At the r2SCAN meta-GGA level, an O atom (neighbours Ga at 1.84 Å (which has 4 O), Zn at 1.94 Å (4 O), In at 2.14 Å (6 O); 3.08 Å from the defect) at an O vacancy (charge +2; the missing O was bonded to 1 Ga and 2 Zn; nearest metals Ga at 2.0 Å, Zn at 2.1 Å, Zn at 2.7 Å, Ga at 3.1 Å and Ga at 3.1 Å) in amorphous InGaZnO4 generated with a cooling rate of 3 K/ps (remark: such values missed their lab check; a learned potential made the glass; the structure isn't a minimum in HSE06; includes a lasting rearrangement of the glass) shows a ¹⁷O quadrupolar coupling constant C_Q of 4.35 MHz and an electric-field-gradient (EFG) asymmetry η of 0.35. According to r2SCAN meta-GGA, an O atom (bonded to 3 In; 2.89 Å from the defect) at an O vacancy holding one H (charge +1; as H on metal; the missing O was bonded to 3 In and 1 Zn; nearest metals Zn at 1.9 Å, In at 2.2 Å, In at 2.3 Å, In at 2.7 Å and Zn at 3.6 Å) in a-InGaZnO (In:Ga:Zn = 1:1:2) (remark: such values missed their lab check; a learned potential made the glass; includes a lasting rearrangement of the glass) has a ¹⁷O quadrupolar coupling constant C_Q of 1.87 MHz and an electric-field-gradient (EFG) asymmetry η of 0.76. At the HSE06 on r2SCAN geometries level, an O atom (bonded to 1 Ga and 3 Zn; 3.02 Å from the defect) at interstitial H (charge -1; as H on metal; nearest metals Zn at 1.6 Å, Zn at 1.6 Å, In at 2.7 Å, Zn at 3.1 Å and Zn at 3.2 Å) in a-InGaZnO (In:Ga:Zn = 1:3:6) (remark: such values missed their lab check; a learned potential made the glass; usually not the lowest form at this charge; includes a lasting rearrangement of the glass) shows a ¹⁷O quadrupolar coupling constant C_Q of 3.44 MHz. According to r2SCAN meta-GGA, an O atom (bonded to 4 In and 1 Zn; 3.86 Å from the defect) at an O vacancy (charge 0; the missing O was bonded to 2 Ga and 1 Zn; nearest metals Ga at 1.4 Å, Ga at 1.7 Å, Zn at 2.0 Å, Zn at 3.0 Å and In at 3.2 Å) in a-InGaZnO (In:Ga:Zn = 2:1:2) (remark: such values missed their lab check; a learned potential made the glass) has a ¹⁷O quadrupolar coupling constant C_Q of 1.52 MHz and an electric-field-gradient (EFG) asymmetry η of 0.66.